reaction SF₃(g) + e⁻ → SF₂(g) + F⁻(g); CCSD(T)//ωB97X-D3(BJ) (remark: not checked against measurements); thermochemical threshold at 0 K: -1.01 eV
gas-phase ion-pair formation e⁻ + Se(OH)(OiPr) → Se(OH)⁻ + OiPr⁺ (rearranged) + e⁻; PBE0-D3(BJ)//ωB97X-D3(BJ) (remark: not checked against measurements); thermochemical threshold at 0 K: 6.37 eV
Cr(OH) + O⁺ + 2e⁻ channel in the electron ionization of gas-phase CrO(OH); PBE0-D3(BJ)//ωB97X-D3(BJ) (remark: not checked against measurements); thermochemical threshold at 0 K: 18.87 eV
the gas-phase ion-pair formation e⁻ + FeBr(CO)2 → FeBr(CO)⁻ + CO⁺ + e⁻; CCSD(T)//ωB97X-D3(BJ) (remark: not checked against measurements; a ground state's spin is unsure); thermochemical threshold at 0 K: 13.03 eV